{"formula": "LiIr", "sg": "P63/mmc, hexagonal", "xc": "phonons alone in r2SCAN, at 300 K", "mean free path of electrons at 300 K in r2SCAN [nm]": 7.9}
{"formula": "Mo2CF2", "sg": "P-3m1, trigonal", "xc": "an independent-particle absorption spectrum (r2SCAN, shifted to HSE06's gap)", "remark": "by direct transitions alone, 0.09 eV above the indirect gap", "photon energy at which absorption reaches 1 per μm [eV]": 0.91}
{"formula": "BaMo3Te3", "sg": "P63/m, hexagonal", "xc": "r2SCAN+rVV10", "highest plasma frequency of any direction [eV]": 3.97, "difference between the highest and the lowest plasma frequency [eV]": 3.17}
{"formula": "Ga2TeS2", "sg": "I41md, tetragonal", "xc": "r2SCAN+rVV10, for one domain at 0 K", "size of the longitudinal piezoelectric coefficient d along c [pC/N]": 2.6}
{"formula": "BeIn2F4", "sg": "P21/m, monoclinic", "xc": "r2SCAN", "calculated least direct gap [eV]": 2.51}
{"formula": "fergusonite YNbO4", "xc": "r2SCAN", "electronic permittivity by r2SCAN": 4.47}
{"formula": "XeCl2", "sg": "I4/mmm, tetragonal", "xc": "r2SCAN+D3", "net magnetic moment [μB per atom]": 0.00}
{"formula": "DyIr3Be2", "sg": "P6/mmm, hexagonal", "xc": "r2SCAN", "remark": "4f moments left out", "net magnetic moment [μB per atom]": 0.00}
{"formula": "Pr4Sc3Rh5O18", "sg": "P21, monoclinic", "xc": "r2SCAN", "remark": "without LO-TO splitting", "highest zone-center phonon frequency [cm⁻¹]": 703}
{"formula": "LiCaBi", "sg": "Pnma, orthorhombic", "xc": "r2SCAN+rVV10", "net magnetic moment [μB per atom]": 0.00}
{"formula": "LiNbO3-type LiTaO3", "xc": "r2SCAN", "remark": "with a line 98% as strong at 145 cm⁻¹", "strongest Raman line between 120 and 400 cm⁻¹ [cm⁻¹]": 215}
{"formula": "Zn2GeSiAs4", "sg": "I-4, tetragonal", "xc": "r2SCAN+rVV10", "hole mass in the heaviest direction [mₑ]": 0.37, "holes' distance to the next band at their edge [eV]": 0.08, "electrons' least distance to the next band, among the states near their edge [eV]": 0.56, "holes' least distance to the next band, among the states near their edge [eV]": 0.01, "mean mass of the heavier carrier [mₑ]": 0.35}
{"formula": "Rb2LiCl3", "sg": "P4/nmm, tetragonal", "xc": "r2SCAN, of the electrons alone, at long wavelengths", "birefringence": 0.006, "refractive index": 1.577}
{"formula": "Li2GeS3", "sg": "Imm2, orthorhombic", "case": "temperature: 300", "xc": "Boltzmann equation in PET-MAD, on a structure that the potential relaxed and DFT didn't", "share of the lattice thermal conductivity that is tunnelling between modes at 300 K by the Boltzmann equation in a learned potential [%]": 1, "share of the heat-carrying phonons' scattering that is by four-phonon collisions at 300 K by the Boltzmann equation in a learned potential [%]": 15, "free path beyond which half of the heat is carried at 300 K by the Boltzmann equation in a learned potential [nm]": 56.5}
{"formula": "Bi2Te3", "sg": "R3m", "measured": "Bi2Te3 (R-3m): formation enthalpy -77.38 kJ/mol (273 K, metal solution calorimetry)", "xc": "HSE06+D3", "formation energy [eV per atom]": -0.24}
{"formula": "RbYI3", "sg": "P63/m, hexagonal", "xc": "r2SCAN+rVV10", "width of the clear window above the lowest plasmon [eV]": 2.97, "width of the hyperbolic range of photon energy [eV]": 1.23, "chroma C*": 3, "lightness L*": 36, "redness a*": 0.00, "yellowness b*": -3}
{"formula": "Li4Sr3Ti2N6", "sg": "C2/m, monoclinic", "xc": "an independent-particle absorption spectrum (r2SCAN, shifted to HSE06's gap)", "birefringence at 589 nm": 0.161, "refractive index at 589 nm": 2.42, "calculated height of the onset of absorption above the band gap [eV]": 0.24}
{"formula": "Zr3Te", "sg": "I-4, tetragonal", "xc": "PBEsol", "density [g/cm³]": 7.52, "states at Fermi level [per eV per atom]": 0.79}
{"formula": "BiIrTe", "sg": "Pmn21, orthorhombic", "xc": "PBEsol", "net magnetic moment [μB per atom]": 0.00}
{"formula": "Hf3V2Si3C", "sg": "P63/mcm", "xc": "r2SCAN+rVV10", "density [g/cm³]": 9.44, "energy above competing phases [meV/atom]": 7, "cohesive energy [eV/atom]": 6.67, "states at Fermi level [per eV per atom]": 0.25}
{"formula": "Sc4Re5Al3", "sg": "P-6m2, hexagonal", "xc": "PBEsol, Reuss's bound at 300 K", "Reuss bulk modulus at 300 K by PBEsol [GPa]": 155.1}
{"formula": "NbO2I", "sg": "Ama2, orthorhombic", "xc": "HSE06", "calculated least direct gap [eV]": 1.81}
{"formula": "ZrI3", "sg": "P63/mcm", "measured": "density 5.18 g/cm³ (hexagonal)", "xc": "r2SCAN+rVV10", "density [g/cm³]": 5.18, "energy above competing phases [meV/atom]": -52, "cohesive energy [eV/atom]": 3.69, "states at Fermi level [per eV per atom]": 0.35}
{"formula": "RaSrSb", "sg": "P4/nmm, tetragonal", "xc": "r2SCAN+rVV10", "net magnetic moment [μB per atom]": 0.00}